Computed values

Q: What does LDA on PBEsol geometries give for randomly distributed Ru_Mo substitutional defects in Mo (molybdenum) in Im$\bar{3}$m, cubic (3.0 per 100 lattice sites)?
A: The Fermi-level DOS per atom is 0.69 states/(eV atom).

Task: estimate the PBEsol ΔSCF on r2SCAN+rVV10 geometries result for a C atom (bonded to 3 F and C; one of 2 alike) of intact adsorbed hexafluoroacetylacetone (enol) on pristine α-Al$_2$O$_3$(0001) (coverage 0.73 per nm²) (remark: not checked against measurements; at best metastable, as a reacted form is lower; a bond of the surface opens; less sure, as electrons probably drifted into a level that the hole pulls down).
Answer: core-level shift of C 1s with respect to the C bonded to 3 F and C in gaseous hexafluoroacetylacetone, averaged over 2 such atoms -0.99 eV

Q: What does r²SCAN give for interstitial nickel diffusion in Cu$_2$O (cuprous oxide) in Pn$\bar{3}$m, cubic (path: the lowest for long-range travel, charge +1) (remark: a rival form or path lies close; the supercell may bias an open shell's anisotropy; a doubtful electronic state; not checked against measurements)?
A: The rate of change of the diffusion barrier with equibiaxial tensile strain in the (001) plane, lowest value over orientations is -12 meV/%, the maximum ∂E$_m$/∂ε$_{biax}$ over orientations, (001) plane, tensile strain positive is 25 meV/%, the (∂E$_m$/∂ε)_min over orientations, uniaxial stress along [110], tension positive is -26 meV/% and the upper limit over orientations of the slope of hopping barrier versus tensile strain, uniaxial loading along [110] is 21 meV/%.

Task: estimate the PBEsol ΔSCF on HSE06 geometries result for a C atom (bonded to 4 Si at 1.88 to 1.91 Å; 2.8 Å from the defect's centre; 1.3 Å into the 4H-SiC from the interface at the Si face (0001) of 4H-SiC) at interstitial H (charge 0; spin moment 1 μB; 1.5 Å into the amorphous SiO2 from the interface at the Si face (0001) of 4H-SiC) in a stack of nitrided SiO2 on the polar faces of 4H-SiC (remark: atoms' shifts narrowly missed their lab check; one small model of the interface; includes a wider rearrangement of the stack; atoms move off their sites).
Answer: initial-state C 1s binding energy shift relative to the same atom in the defect-free structure 1.55 eV and screening part of the defect-induced C 1s core-level shift (same atom, with vs. without the defect) -0.17 eV

Task: estimate the rev-vdW-DF2//r2SCAN+rVV10 result for the etch step *NiI + *I → NiI2(g) (the Ni is an adatom, and takes I from the terrace) on Ni(111) with 1.2 I per nm² on its terrace (0.83 nm² cell) (remark: not checked against measurements).
Answer: ΔE‡ 0.13 eV and activation energy of the reverse reaction, measured from the adsorbed products 0.42 eV

Q: What does LDA give for TiO$_2$:S (rutile, 1 S_O in 16 f.u.) (stress-free, space group Fmm2, the ideal rutile cell's axes a ≤ b) (remark: the same calculation in PBEsol on the r2SCAN+rVV10 structure missed its lab check; the rutile cell can't hold a distortion that may lower it)?
A: The high-frequency dielectric constant along a is 7.63, the ε$_∞$ along b is 7.63 and the clamped-ion dielectric constant in the c direction is 9.45.

Task: estimate the PBEsol on rescaled r2SCAN geometries result for interstitial oxygen diffusion in Nb$_4$N$_3$ in I4/mmm, tetragonal (at rest O takes a site of N and pushes that atom out) (remark: not checked against measurements; the lowest interstitial has a host atom off its site, which may take a high barrier to reach; in the undisturbed crystal it would dissolve less, bind to vacancies more strongly and perhaps move faster; a lower path may have been missed; reaching this path from the most stable site may cost more).
Answer: E$_m$ in the (001) plane (w/o ZPE) 3.50 eV and migration energy E$_m$ within the (001) plane including r2SCAN ZPE 3.48 eV

Task: estimate the ωB97X-D3(BJ) result for the homogeneous gas reaction in which InCl$_3$ and SiF$_4$ swap ligands to yield InCl$_2$F and SiClF$_3$.
Answer: newly formed In–F bond distance in product 1 1.93 Å, first-product Mayer bond order for the newly created In–F bond 0.88, Hirshfeld partial charge on the In atom of the first product 0.77 e, r_Si–Cl (new bond in product 2) 2.00 Å, Mayer bond order of the new Si-Cl bond in the second product 1.28 and Hirshfeld (stockholder) charge on the second product's Si atom 0.59 e